{"formula": "Bi₁₀Se₃", "sg": "R3̄m", "xc": "r2SCAN+D4", "density [g/cm³]": 8.84, "energy above competing phases [meV/atom]": 14, "states at Fermi level [per eV per atom]": 0.09}
{"formula": "La3Bi5O8I8", "sg": "Cmm2", "xc": "r2SCAN+rVV10", "density [g/cm³]": 7.14, "energy above competing phases [meV/atom]": 2, "cohesive energy [eV/atom]": 4.34}
{"formula": "Gd₂Ir₃Si", "sg": "R3̄m", "xc": "DFT-r2SCAN", "density [g/cm³]": 14.50, "energy above competing phases [meV/atom]": 25, "cohesive energy [eV/atom]": 6.64, "states at Fermi level [per eV per atom]": 0.52}
{"formula": "Ag₄Ti₃S₈", "sg": "P3m1", "xc": "r2SCAN+rVV10", "density [g/cm³]": 4.62, "energy above competing phases [meV/atom]": 110, "cohesive energy [eV/atom]": 4.31}
{"formula": "ordered Mg₀.₈Zn₀.₂S", "sg": "I4/m", "xc": "r2SCAN+rVV10", "density [g/cm³]": 3.12, "energy above competing phases [meV/atom]": 64, "cohesive energy [eV/atom]": 3.92}
{"formula": "BaNi9Al10", "sg": "P3m1", "xc": "DFT-r2SCAN", "density [g/cm³]": 5.48, "energy above competing phases [meV/atom]": 47, "cohesive energy [eV/atom]": 4.58, "states at Fermi level [per eV per atom]": 0.48}
{"formula": "V3(BO3)2", "sg": "Pnnm", "xc": "r2SCAN+U", "density [g/cm³]": 4.10, "energy above competing phases [meV/atom]": 16}
{"formula": "K₂FeAlO₄", "sg": "C222₁", "xc": "r2SCAN+U", "density [g/cm³]": 3.02, "energy above competing phases [meV/atom]": 40}
{"formula": "Te₂O₅ (ditellurium pentoxide)", "sg": "P2₁", "xc": "r2SCAN+rVV10", "density [g/cm³]": 5.78, "energy above competing phases [meV/atom]": -1, "cohesive energy [eV/atom]": 3.81, "observed": "density 5.69 g/cm³"}
{"formula": "V₂Fe₃Co₄Pd₉", "sg": "P4/mmm", "xc": "DFT-r2SCAN", "density [g/cm³]": 10.11, "energy above competing phases [meV/atom]": 96, "cohesive energy [eV/atom]": 4.52, "states at Fermi level [per eV per atom]": 0.87}
{"formula": "PrCo₂Ga", "sg": "Pmma", "xc": "DFT-r2SCAN", "density [g/cm³]": 7.56, "energy above competing phases [meV/atom]": 61, "states at Fermi level [per eV per atom]": 0.59}
{"formula": "Cu15Zr16N16S16", "sg": "R3m", "xc": "DFT-r2SCAN", "density [g/cm³]": 5.75, "energy above competing phases [meV/atom]": 44, "cohesive energy [eV/atom]": 5.64, "states at Fermi level [per eV per atom]": 0.08}
{"formula": "BaWS₄", "sg": "I4₁/a", "xc": "DFT-r2SCAN", "density [g/cm³]": 4.31, "energy above competing phases [meV/atom]": 65, "cohesive energy [eV/atom]": 4.86}
{"formula": "Pb₃₁TeSe₃₂", "sg": "C2/m", "xc": "HSEsol", "density [g/cm³]": 8.29, "energy above competing phases [meV/atom]": 18}
{"formula": "molybdenum(VI) oxide-II", "sg": "P2₁/m", "xc": "r2SCAN+rVV10", "density [g/cm³]": 4.84, "energy above competing phases [meV/atom]": 24, "cohesive energy [eV/atom]": 5.71, "observed": "MoO3 (orthorhombic, Pnma): density 4.692 g/cm³; MoO3 (rhombic, Pnma): cohesive energy 5.5367 eV per atom (0 K)"}
{"formula": "Ti2Ta2Re2AgIn", "sg": "Pmma", "xc": "DFT-r2SCAN", "density [g/cm³]": 12.71, "energy above competing phases [meV/atom]": 75, "cohesive energy [eV/atom]": 5.99, "states at Fermi level [per eV per atom]": 0.56}